First-principles data

Q: What does LAK give for K<sub>4</sub>I<sub>3</sub>Cl (#221)?
A: The formation energy is -1.91 eV/atom.

Task: estimate the hybrid DFT (HSE06) result for MgMnAu<sub>2</sub> (#225) (remark: doubtful: it includes the strain energy of another functional's geometry).
Answer: formation energy -0.48 eV/atom

Task: estimate the r2SCAN+SOC result for ScRh<sub>6</sub>Ga<sub>5</sub> (#65).
Answer: formation energy -0.85 eV/atom

Task: estimate the MACE-MPA-0 (machine-learned potential) result for V6IrRh3 (Amm2).
Answer: formation energy -0.29 eV/atom

Q: What does DFT (LDA) give for MoGeSi (#129) (remark: doubtful: it includes the strain energy of another functional's geometry)?
A: The formation energy is -0.35 eV/atom.

Q: What does PET-OMat-S (machine-learned potential) give for Ce<sub>2</sub>YCd<sub>9</sub> (#71)?
A: The formation energy is -0.25 eV/atom.

Q: What does revTPSS give for Cu<sub>3</sub>NiTe<sub>4</sub> (#215) (remark: doubtful: it includes the strain energy of another functional's geometry)?
A: The formation energy is 0.04 eV/atom.

Q: What does DFT (r2SCAN) give for Ag<sub>2</sub>Sn<sub>2</sub>SiGeSe<sub>8</sub> (#5)?
A: The formation energy is -0.28 eV/atom.

Task: estimate the DFT (PBEsol) result for Cu<sub>3</sub>CaYS<sub>4</sub> (#215).
Answer: formation energy -0.83 eV/atom

Task: estimate the BEEF-vdW result for TiRe3Pd10Cu2 (Pmmm) (remark: doubtful: it includes the strain energy of another functional's geometry).
Answer: formation energy 0.20 eV/atom

Q: What does hybrid DFT (HSE06) give for Ba<sub>2</sub>La<sub>2</sub>SiGe<sub>3</sub> (#8)?
A: The formation energy is -0.75 eV/atom.

Q: What does MS1 give for Ba<sub>2</sub>Pb<sub>2</sub>HfZr<sub>3</sub>O<sub>12</sub> (#115) (remark: doubtful: it includes the strain energy of another functional's geometry)?
A: The formation energy is -3.00 eV/atom.